We ran LAK on Ag2CdGeTe2Se2 [C2] (remark: doubtful: it includes the strain energy of another functional's geometry) and found that its formation energy is -0.3 eV/atom.

When MnFePt2Ni8 [#12] is calculated with HSE06, the formation energy is -0.3 eV/atom.

We ran r2SCAN on ScTa2Zn6 [P6/mmm] and found that its formation energy is -0.1 eV/atom.

We ran r2SCAN on CaPb2SnTe4 [#10] and found that its formation energy is -0.8 eV/atom.

When Y2ScRh3Ni6 [#12] is calculated with GAM, the formation energy is -0.3 eV/atom.

When Al6PAs4Sb [#156] is calculated with rSCAN, the formation energy is -0.6 eV/atom.

We ran SevenNet-0 (machine-learned potential) on SnZrSi2O7 [#5] and found that its formation energy is -2.7 eV/atom.

When Ta3GaC [Cmcm] is calculated with optB88-vdW (remark: doubtful: it includes the strain energy of another functional's geometry), the formation energy is -0.5 eV/atom.

When MgCdHg2Te4 [#8] is calculated with PBEsol+D3 (remark: doubtful: it includes the strain energy of another functional's geometry), the formation energy is -0.3 eV/atom.

When Sr3SSe2 [Immm] is calculated with r2SCAN, the formation energy is -2.4 eV/atom.

We ran SevenNet-0 (machine-learned potential) on Cs3SO4H [#215] and found that its formation energy is -1.5 eV/atom.

We ran r2SCAN+D3(BJ) on Ba2LaO3F [#129] and found that its formation energy is -3.3 eV/atom.